According to r²SCAN+rVV10, MgZrN2 [I41/amd] has a heat of formation of -1.7 eV/atom.
At the MACE-MPA-0 (machine-learned potential) level, the La-Zr-Cu compound LaZrCu [Cmcm] shows a heat of formation of -0.1 eV/atom.
According to WC, Ag₃TeSe₂SF [Cm] (remark: doubtful: it includes the strain energy of another functional's geometry) has a heat of formation of -0.2 eV/atom.
At the DFT (PBEsol) level, In₂TaNbO₈ (indium tantalum niobium oxide) [C2] shows a heat of formation of -2.4 eV/atom.
According to DFT (PBEsol), RbLiHgF₆ (rubidium lithium mercury fluoride) [P312] has a heat of formation of -1.8 eV/atom.
At the PET-OMat-S (machine-learned potential) level, FeRu3P4 [C2] shows a heat of formation of -0.3 eV/atom.
At the SevenNet-l3i5 (machine-learned potential) level, Hf2Co3Al [P63/mmc] shows a heat of formation of -0.5 eV/atom.
At the optPBE-vdW level, the Sr-Ag-Zn-In compound SrAgZn₂In [Imm2] (remark: doubtful: it includes the strain energy of another functional's geometry) shows a heat of formation of -0.3 eV/atom.